NiV2F12 in P-1
functional: HSE06 hybrid DFT
calculated minimum vertical gap between the valence and conduction bands: 3.36 eV

CaFeSi2O6 in C2/c
functional: r²SCAN+U
avg. Bader vol. (Ca): 11.7 Å3
avg. Bader vol. (Fe): 9.2 Å3
avg. Bader vol. (Si): 2.8 Å3
avg. Bader vol. (O): 14.4 Å3

YAgO3 in Pbcm
functional: HSE06 hybrid DFT
calculated minimum vertical gap between the valence and conduction bands: 2.99 eV
calculated band-gap energy (incl. SOC): 2.99 eV

Sr2Cu4GeSi3 in P-4m2
functional: r2SCAN meta-GGA
average partial charge on strontium by Bader partitioning: 1.35 e
average partial charge on copper by Bader partitioning: -0.34 e
average partial charge on germanium by Bader partitioning: -0.27 e
average partial charge on silicon by Bader partitioning: -0.36 e

Nb14WIn in P4/mmm
functional: r2SCAN meta-GGA
indium 5p occupation number per atom: 2.3
centroid of the occupied In 5p PDOS (EF = 0): -2.75 eV

Hf2PtCu3 in P4mm
functional: r2SCAN meta-GGA
imaginary part of the interband dielectric function at 0.5 eV: 31
imaginary part of the interband dielectric function at 0.75 eV: 23
imaginary part of the interband dielectric function at 1 eV: 25
imaginary part of the interband dielectric function at 1.25 eV: 16
imaginary part of the interband dielectric function at 1.5 eV: 16
imaginary part of the interband dielectric function at 2 eV: 17

CaAgScSe3 in P2_1/m
functional: r²SCAN shifted to the HSE06 gap
refractive index in the long-wavelength limit: 2.76
ion-clamped dielectric constant: 7.62
real part of the complex refractive index at 589 nm: 3.14
zero-frequency electronic birefringence Δn(0): 0.041
birefringence (λ = 589 nm): 0.170
direct optical absorption onset E_onset at 1 μm⁻¹: 2.08 eV

LaMg5Ag4 in P4/mmm
functional: r2SCAN meta-GGA
DOS at the Fermi level: 0.49 per eV per atom

Mn5Fe2 in C2/c
functional: r2SCAN meta-GGA
DOS at the Fermi level: 0.54 per eV per atom

Ce2SiBr2 in R-3m
functional: r²SCAN+rVV10
mn* parallel to the (001) plane: 0.36 m_0
electron effective mass me* along the c direction: 43 m_0

Y3MnIn3Ge2 in P-62m
functional: r2SCAN meta-GGA
indium 5p occupation number per atom: 2.2
centroid of the occupied In 5p PDOS (EF = 0): -3.30 eV
germanium 4s occupation number per atom: 1.3
centroid of the occupied Ge 4s PDOS (EF = 0): -8.92 eV
germanium 4p occupation number per atom: 3.0
centroid of the occupied Ge 4p PDOS (EF = 0): -2.88 eV

Hf2TaNbGe2 in Immm
functional: r2SCAN meta-GGA
plasma frequency ωp: 4.43 eV
r.m.s. Fermi speed: 6.21 ×10⁵ m/s
resistivity–mean free path product (ρλ): 16.4 ×10⁻¹⁶ Ω m²
lowest plasma frequency ωp: 3.85 eV
maximum Drude plasma frequency: 4.76 eV
best-axis ρλ: 15.0 ×10⁻¹⁶ Ω m²